First-principles data

- α-cristobalite SiO2(101) with 4.9 single silanols per nm², band of the O-H stretch of OH bonded to Hf (one mode per cell) at the reacting site after the step Hf-O-H* + GaMe3 → Hf-O-GaMe2* + CH4 (earlier: HfCl4 binds at O-H and loses Cl as HCl, then H2O replaces the grafted group's Cl with OH, releasing HCl (three times)), 1.6 nm² cell: r²SCAN+rVV10 (remark: the product may have lower forms) bond length averaged over the stretching bonds 0.958 angstrom, k_∥ (Cartesian, interatomic, along the bond) 51.2 eV/Å²